Calculated properties

At the optPBE-vdW level, Rh3Cu5 (space group R-3m, no. 166) shows an electronic density of states near the Fermi level (within about 0.4 eV) of 0.916 states/eV per atom.
According to HSE06, a copper-on-magnesium substitution (CuMg) in MgZr2N3 (space group Pnma, no. 62) (site fraction 1/8) (remark: doubtful: it includes the strain energy of another functional's geometry) has a substitution energy of 2.8 eV.
At the rVV10 level, a freestanding sheet of Co3NiO8 (space group R-3m, no. 166) (1L) shows a work function Φ of 7.9 eV.
At the HSE06 level, InAl3As3Sb (space group R3m, no. 160) shows a unit cell dimension a of 4.176 Å, a unit-cell parameter c of 40.98 Å, a ρ of 4.365 g/cc, an average distance from each atom to its closest neighbor of 2.509 Å and a closest atom–atom distance of 2.445 Å.